According to rev-vdW-DF2, TaNb3Al12 (P2/m) has a DOS within ~0.4 eV of EF of 0.175 states/eV per atom. At the GGA-PBEsol level, KBr3 (P-1) shows an average volume per atom of 37.5 Å³ per atom. At the WC level, FrLi2AgS2 (C2/m) shows an average electron effective mass of 0.45 m0. According to r²SCAN, a neutral Al vacancy (V_Al) (site 3 of 3) in Al3 Co4 Sc1 (P4/mmm) (32-atom cell, from the pure elements) has a defect formation energy of 3.76 eV. At the r2SCAN+rVV10 level, substitutional B on the N site (B_N) (site 1 of 5) in C1 Cr3 N5 Ti3 (P3m1) (1 in 20) (remark: not the ground state) shows a DOS within ~0.4 eV of EF of 0.358 states/eV per atom, a spin polarisation of the electronic states near the Fermi level of 38.94 % and a largest on-site spin moment of 2.584 μB. According to HSE, ScPdSn (P-62c) (remark: doubtful) has a DOS within ~0.4 eV of EF of 0.326 states/eV per atom. At the HSE level, a neutral N vacancy (next to 1 Al, 2 Ga and 1 Sc) in Sc2GaAlN4 (Pm) (32-atom cell) shows a computed widest gap in the density of states around EF of 1.410 eV, a computed HOMO-LUMO gap of 0.400 eV, a net spin magnetization integrated over the cell of 1 μB and a largest on-site spin moment of 0.092 μB. At the HSE level, substitutional Rh on the Os site (Rh_Os) in H6 Li4 Os1 (R-3c) (1 in 4) shows a computed widest gap in the density of states around EF of 3.103 eV and a computed HOMO-LUMO gap of 0.000 eV. At the HSE level, Ag4SnSb (P4/mmm) (remark: doubtful: it includes the strain energy of another functional's geometry) shows a ΔHf of 0.05 eV atom⁻¹. At the r²SCAN level, a neutral Sr vacancy (V_Sr) (12-fold site) in Sr4 Zn1 (Pm-3m) (35-atom cell) shows a mean radial displacement of the defect's first coordination shell (positive outward) of 0.017 Å and a largest displacement of a host atom of 0.068 Å. According to HSE, Y2ScAlN4 (I-4) has a computed widest gap in the density of states around EF of 3.296 eV and a computed HOMO-LUMO gap of 3.296 eV. According to LDA, a (100) surface slab of C1 Ca1 Fe1 (about 12 Å thick (on the ordered crystal's own axes)) has an E_vac − EF of 3.60 eV.